Within GGA-PBEsol, Ru substituting for Ir (next to 3 Ga and 6 Th) in ThIrGa (P31m) (1 in 9) is found to have a ΔE$_{sub}$ of 0.87 eV.
Sr$_{Rb}$ in body-centered cubic elemental rubidium (1 in 32) was studied in MACE-MPA-0 (machine-learned potential), where its ΔE$_{sub}$ equals 0.58 eV.
P$_{Te}$ in trigonal ordered CdSe$_{0.5}$Te$_{0.5}$ (P3m1, no. 156) (1 in 9) was studied in GGA-PBEsol (remark: doubtful: it includes the strain energy of another functional's geometry), where its ΔE$_{sub}$ equals 1.32 eV.
N substituting for O in HgO (P3221) (under -0.75% of biaxial strain in the (0001) plane, 1 in 12) was studied in PBE+D3(BJ), where its ΔE$_{sub}$ equals 3.60 eV.
Within r2SCAN+D3(BJ)-ATM, Al$_{Ge}$ (next to 6 Ag and 3 Sc) in trigonal ScAgGe (P31m, no. 157) (1 in 18) (remark: doubtful: it includes the strain energy of another functional's geometry) is found to have a ΔE$_{sub}$ of 0.31 eV.
Within GGA-PBEsol, In substituting for Si (site 2 of 2) in SiGe (P63mc) (1 in 16) is found to have a ΔE$_{sub}$ of 0.89 eV.
Ti substituting for Nb in Li2TaNbO6 (R3) (1 in 4) was studied in GGA-PBEsol, where its ΔE$_{sub}$ equals 1.85 eV.
Within GGA-PBE, Ge$_{Si}$ in FeB-type titanium monosilicide (Pnma, no. 62) (1 in 16) is found to have a ΔE$_{sub}$ of 0.43 eV.
Within r²SCAN, a selenium atom occupying a tellurium lattice site (Se_Te) (next to 3 Bi) in GeBiSbTe4 (No. 160) (1-in-16 replacement) (remark: doubtful: it includes the strain energy of another functional's geometry) is found to have a ΔE$_{sub}$ of -0.21 eV.
Cd$_{Ga}$ in chalcopyrite lithium gallium ditelluride (1 in 10) was studied in SevenNet-0 (machine-learned potential), where its ΔE$_{sub}$ equals 0.19 eV.
As substituting for Te (next to 2 Mo and 1 Re) in MoReS2Te2 (Imm2) (1 in 8) was studied in GGA-PBE, where its ΔE$_{sub}$ equals 0.46 eV.
Within SCAN, Mn substituting for Hf in C15 HfV2 (Fd-3m) (1 in 8) (remark: doubtful: it includes the strain energy of another functional's geometry) is found to have a ΔE$_{sub}$ of 0.81 eV.
Si substituting for Ge (next to 4 Sn) in SnGe2 (P3m1) (1 in 16) was studied in PET-OMat-S (machine-learned potential), where its ΔE$_{sub}$ equals 0.21 eV.
Within PET-OMat-S (machine-learned potential), Al$_{Cd}$ in rhombohedral ordered Zn$_{0.5}$Cd$_{0.5}$Ge$_{0.5}$Si$_{0.5}$O$_3$ (R3, no. 146) (1 in 4) is found to have a ΔE$_{sub}$ of -2.30 eV.
Within GGA-PBEsol, In$_{Si}$ (site 3 of 3) in trigonal HfSiC$_2$ (P3m1, no. 156) (1 in 9) is found to have a ΔE$_{sub}$ of 2.55 eV.
P$_{C}$ in triclinic Zr$_3$CN$_2$ (P$\bar{1}$, no. 2) (1 in 4) was studied in GGA-PBE, where its ΔE$_{sub}$ equals 1.21 eV.
In substituting for Cd in CdAl2SO3 (R-3m) (1 in 4) was studied in DFT-LDA (remark: doubtful: it includes the strain energy of another functional's geometry), where its ΔE$_{sub}$ equals 0.25 eV.
Within r2SCAN+D3(BJ), Te$_{Se}$ in hexagonal HfSSe (P$\bar{6}$m2, no. 187) (1 in 8) is found to have a ΔE$_{sub}$ of 0.94 eV.
Hf$_{Sc}$ in rhombohedral ordered Sc$_{0.5}$In$_{0.5}$N (R$\bar{3}$m, no. 166) (1 in 7) was studied in GGA-PBEsol (remark: doubtful: it includes the strain energy of another functional's geometry), where its ΔE$_{sub}$ equals 1.00 eV.
Within GGA-PBE, Se$_{N}$ (next to 6 Nb) in trigonal ZrNbN$_2$ (P$\bar{3}$m1, no. 164) (1 in 16) is found to have a ΔE$_{sub}$ of 4.31 eV.
Within GGA-PBE, Cl$_{S}$ in monoclinic ordered Cd$_{0.25}$Zn$_{0.75}$Se$_{0.25}$S$_{0.25}$Te$_{0.5}$ (Cm, no. 8) (1 in 4) is found to have a ΔE$_{sub}$ of 0.70 eV.
Within DFT-LDA, Cl$_{S}$ in trigonal Sn$_3$SSe$_5$ (P3m1, no. 156) (1 in 4) (remark: doubtful: it includes the strain energy of another functional's geometry) is found to have a ΔE$_{sub}$ of -0.68 eV.
Sb$_{Te}$ (site 2 of 2) in rhombohedral ordered Cd$_{0.4}$Zn$_{0.6}$S$_{0.6}$Te$_{0.4}$ (R3m, no. 160) (1 in 8) was studied in optB86b-vdW (remark: doubtful: it includes the strain energy of another functional's geometry), where its ΔE$_{sub}$ equals 1.29 eV.
As$_{Te}$ (next to 6 Ge) in trigonal Ge$_2$SbAuTe$_5$ (P3m1, no. 156) (1 in 20) was studied in GGA-PBE, where its ΔE$_{sub}$ equals 0.37 eV.